DFT results

We ran CCSD(T)//PBE0-D3(BJ) on the gas-phase reaction Nb(OEt)5 → Nb(OH)(OEt)4 + C2H4 (remark: not checked against measurements) and found that its reaction enthalpy change, ΔH$_{rxn}$ (298 K) is 59.5 kJ mol⁻¹.
When AlMeCl2 adsorbed on Si(100)-(2×1), with one Cl on each dimer atom (adsorbed as the whole molecule, 0.85 per square nanometre) is calculated with r2SCAN+rVV10 (remark: at best metastable, as a reacted form is lower in r2SCAN+rVV10), the shortest bond from adsorbate Al to surface Cl is 2.69 angstrom, the largest-magnitude change in Al-Cl bond length on adsorption (signed) is 0.016 angstrom, the largest-magnitude change in Al-C bond length on adsorption (signed) is 0.008 angstrom and the largest-magnitude change in C-H bond length on adsorption (signed) is 0.002 angstrom.
When MoCl5 adsorbed on a full inhibitor layer of pyridine (bound by pyridine → C5H4N* + H*; 3.8 per nm²) on clean TiSi$_{2}$(001) with the C54 structure (10 Pa gas pressure, 1.57 nm² cell) is calculated with transition-state theory on r2SCAN+rVV10 (remark: not checked against measurements; the slab has a lower form; with estimated vibrations), the log10 of the equilibrium site occupancy (fraction of sites) by the intact molecule at 400 °C, neglecting reactions is 0.0.
When interstitial Ni in anatase TiO2 (I41/amd) (with the pure elements as reservoirs) is calculated with HSE06 (remark: a lower state may be missing; a hybrid suits this metal reservoir poorly; not checked against measurements), the defect formation energy at mid-gap is -2.11 eV, the most stable charge state with the Fermi level at midgap is 2 e, the ΔE$_{f}$(q = +4) with the Fermi energy at the VBM is -8.15 eV, the ΔE$_{f}$(q = +3) with the Fermi energy at the VBM is -7.38 eV, the ΔE$_{f}$(q = +2) with the Fermi energy at the VBM is -5.79 eV and the ΔE$_{f}$(q = +1) with the Fermi energy at the VBM is -2.52 eV.
When a homonuclear pair of neutral calcium atoms in isolation (lowest electronic state found, classical scattering by the repulsive part of the potential, Ca striking Ca at rest, by laboratory energy) is calculated with scalar-relativistic r2SCAN (remark: not checked against measurements), the nuclear stopping cross-section S$_{n}$(E) at E = 200 eV is 365 eV Å², the nuclear stopping cross-section S$_{n}$(E) at E = 600 eV is 604 eV Å², the nuclear stopping cross-section S$_{n}$(E) at E = 2000 eV is 960 eV Å² and the nuclear stopping cross-section S$_{n}$(E) at E = 6000 eV is 1280 eV Å².
We ran ωB97M-V//ωB97X-D3(BJ) on gaseous SeI2 (name: selenium diiodide) (remark: not checked against measurements) and found that its VIE is 8.57 eV, its adiabatic ionisation energy is 8.57 eV and its adiabatic electron affinity EA_ad is 2.44 eV.
When aluminum-site germanium complexed with interstitial nitrogen in AlN (ground-state configuration in each charge state) is calculated with HSE06 (remark: not checked against measurements), the change in charged-state formation energy at E$_{F}$ = VBM, q = -2, hydrostatic ΔV/V = -1.5% is 281 meV, the change in charged-state formation energy at E$_{F}$ = VBM, q = -2, hydrostatic ΔV/V = +1.5% is -278 meV, the E$_{form}$(ε$_{biax}$ = -2%) − E$_{form}$(ε$_{biax}$ = 0), (001) plane, q = -2, E$_{F}$ = E$_{V}$ is 700 meV, the E$_{form}$(ε$_{biax}$ = +2%) − E$_{form}$(ε$_{biax}$ = 0), (001) plane, q = -2, E$_{F}$ = E$_{V}$ is -779 meV, the formation energy at -1% strain under [100] uniaxial stress relative to the unstrained crystal, charge state -2, energetically most favourable orientation, Fermi level at the valence band maximum is 72 meV and the formation energy at +1% strain under [100] uniaxial stress relative to the unstrained crystal, charge state -2, energetically most favourable orientation, Fermi level at the valence band maximum is -172 meV.
We ran r2SCAN+rVV10 on AlMe2Cl adsorbed on α-cristobalite SiO2(101) with 4.9 OCH3 per nm² (adsorbed as the whole molecule, 0.61 per square nanometre) (remark: not checked against measurements; distant slab atoms move, so it may depend on the cell's size; counts from the monomer, though the vapour can be largely dimers; at best metastable, as a reacted form is lower in r2SCAN+rVV10) and found that its adsorption energy, defined as E(adsorbate/surface) − E(surface) − E(free adsorbate) is -1.24 eV.